With rVV10, we obtain for Hf₂TaSe₄Te₂ (space group #156) (ε_[11̄00] = -0.5%, uniaxial) a lowest ω_opt(Γ) (< 0 if imaginary) of 17.92 cm^-1. Calculations on the zirconium tin oxide Zr₆Sn₂O (space group #164) with PBEsol yield a computed electronic band gap of 0.0 eV. Calculations on CsRbSn2F6 (space group Pm) (on the lattice of CsRbGe2F6) with DD-r2SCANH yield a computed minimum direct band gap of 4.370 eV. Calculations on the scandium titanium tin nitride ScTiSnN (space group #164) with rev-vdW-DF2 yield an atomic volume of 16 Å3/atom. Calculations on intermetallic ScPdNi₄ (space group #216) with SCAN+rVV10 yield a DOS within ~0.4 eV of EF of 1.137 states/eV per atom. With r2SCAN, we obtain for ordered In₀.₅Al₁.₅NAs (space group #156) (pressure: 10 GPa) a ΔV/V0 of -7.902 %. With PBEsol, we obtain for the barium tin tungsten oxide BaSnWO₆ (space group #149) a bulk modulus K of 87 GPa. With HISS, we obtain for ordered KAuSe₀.₅Te₀.₂₅S₀.₂₅ (space group #44) a conduction-band effective mass of 0.44 m_0.